First-principles data

## CoRe3 in Pmmn
r2SCAN results
density: 18.91 g/cm³
energy relative to competing phases: 12 meV/atom
cohesive energy (E_coh): 6.84 eV per atom
density of states at the Fermi energy: 0.71 per eV per atom

## PbY16Ni15O56 in R-3m
r²SCAN+U results
density: 5.89 g/cm³
energy relative to competing phases: 67 meV/atom

## ZnMg2O3 in Immm
r²SCAN+rVV10 results
density: 4.79 g/cm³
energy relative to competing phases: 23 meV/atom
cohesive energy (E_coh): 4.86 eV per atom

## Pt23Ti3Mg2 in R-3m
r2SCAN results
density: 18.33 g/cm³
energy relative to competing phases: 44 meV/atom
cohesive energy (E_coh): 5.88 eV per atom
density of states at the Fermi energy: 0.91 per eV per atom

## CuHf2C in P6_3/mmc
r2SCAN results
density: 11.71 g/cm³
energy relative to competing phases: 179 meV/atom
cohesive energy (E_coh): 6.54 eV per atom
density of states at the Fermi energy: 0.65 per eV per atom

## BiPbHf in Fddd
r2SCAN results
density: 12.39 g/cm³
energy relative to competing phases: 69 meV/atom
cohesive energy (E_coh): 3.92 eV per atom
density of states at the Fermi energy: 0.47 per eV per atom

## PdCa7Sr8O16 in P-1
r²SCAN0 results
density: 4.56 g/cm³
energy relative to competing phases: 102 meV/atom

## HgCu2O4 in Pbcm
r2SCAN results
density: 8.09 g/cm³
energy relative to competing phases: 28 meV/atom
cohesive energy (E_coh): 3.34 eV per atom

## InGa2Te3 in C2/m
r²SCAN+rVV10 results
density: 5.03 g/cm³
energy relative to competing phases: 34 meV/atom
cohesive energy (E_coh): 3.08 eV per atom

## Gd4Ti3O12 in P21/c
r2SCAN results
density: 6.89 g/cm³
energy relative to competing phases: 81 meV/atom
cohesive energy (E_coh): 6.92 eV per atom

## Mg2FeMoN4 in Pc
r2SCAN results
density: 4.26 g/cm³
energy relative to competing phases: 120 meV/atom
cohesive energy (E_coh): 4.80 eV per atom

## Nb4Pt2N3 in R-3m
r2SCAN results
density: 11.74 g/cm³
energy relative to competing phases: 131 meV/atom
cohesive energy (E_coh): 6.74 eV per atom
density of states at the Fermi energy: 0.33 per eV per atom

## Al2Sr3N4 in Pnna
r²SCAN+rVV10 results
density: 4.44 g/cm³
energy relative to competing phases: -30 meV/atom
cohesive energy (E_coh): 4.88 eV per atom
experiment: Al2Sr3N4 (orthorhombic): density 4.38 g/cm³ (single crystal, calculated from lattice parameters)

## BiHfBa in I4/mmm
r²SCAN+rVV10 results
density: 7.99 g/cm³
energy relative to competing phases: 259 meV/atom
cohesive energy (E_coh): 4.32 eV per atom
density of states at the Fermi energy: 0.68 per eV per atom

## LiTaO2 in P63/mmc
r²SCAN+rVV10 results
density: 9.51 g/cm³
cohesive energy (E_coh): 6.49 eV per atom

## Ta4Mn11O21 in P-3c1
r²SCAN+U results
density: 6.50 g/cm³
energy relative to competing phases: 12 meV/atom